F substituting for O (site 4 of 4) in Ba2SrHf3O9 (Cmmm) (1 in 18) was studied in SevenNet-l3i5+D3(BJ) (machine-learned potential), where its substitution energy equals 0.33 eV.
Vanadium replacing Mo in orthorhombic MoTi2Si6 (No. 21) (1/4 substitution) was studied in r2SCAN, where its substitution energy equals 0.13 eV.